Simulation summary

intermediate in the aqueous cleavage of the Si-O bond of Si(CH3)2(OH)-OSiH3 (a cluster model of a low-k organosilicate) by HF with H3PO4, 3 further explicit waters, etchant at 1 mol/L, its parts already together, associative path; at this point: adduct by ωB97M-V/SMD//B3LYP-D4 => Si(central)–O(leaving) Wiberg index 0.67, intrinsic atomic orbital (IAO) charge on the Si center 1.71 e, leaving-oxygen IAO charge -0.99 e, Wiberg bond order (WBO) of the new silicon–fluorine bond 0.50
second transition state in the aqueous cleavage of the Si-O bond of Si(OH)3-OH by OH⁻, 6 further explicit waters, etchant at 1 mol/L, associative path; at this point: Si-O breaks and H transfer by ωB97M-V/SMD//B3LYP-D4 => Si(central)–O(leaving) Wiberg index 0.22, intrinsic atomic orbital (IAO) charge on the Si center 1.89 e, leaving-oxygen IAO charge -0.92 e
the first transition state in the aqueous cleavage of the Si-O bond of Si(OSiH3)3-OSiH3 (a cluster model of SiO2) by F⁻ with NH4⁺, 3 further explicit waters, etchant at 1 mol/L, its parts already together, associative path; at this point: Si-F forms by ωB97M-V/SMD//B3LYP-D4 => Si(central)–O(leaving) Wiberg index 0.61, intrinsic atomic orbital (IAO) charge on the Si center 1.89 e, leaving-oxygen IAO charge -1.01 e, Wiberg bond order (WBO) of the forming silicon–fluorine bond 0.20
aqueous-phase intermediate of Si-O bond breaking in cluster Si(CH3)(OH)2-OSiH3 (low-k organosilicate model) by anionic HF2⁻, 1 further explicit water, etchant at 1 mol/L, associative path; at this point: adduct by ωB97M-V/SMD//B3LYP-D4 => Si(central)–O(leaving) Wiberg index 0.45, intrinsic atomic orbital (IAO) charge on the Si center 1.82 e, leaving-oxygen IAO charge -0.97 e, Wiberg bond order (WBO) of the new silicon–fluorine bond 0.47